Calculations on AlB3N4 in Imm2 (at 2 GPa) with r2SCAN+D4 yield a computed lowest direct bandgap of 3.210 eV.

Calculations on PbTeO₃ in P2₁/m, #11 with HSE06@PBE yield a computed lowest direct bandgap of 3.466 eV.

Calculations on Sr₂ZrSnS₆ in P3̄m1, #164 (at 4.5 GPa) with DFT (PBEsol) (remark: doubtful: the gap is so narrow that the bands may be crossed or inverted) yield a computed lowest direct bandgap of 0.103 eV.

With DFT (PBE), we obtain for GeHf₂O₆ in C222, #21 (under biaxial strain of -2% in the (100) plane) a computed lowest direct bandgap of 4.423 eV.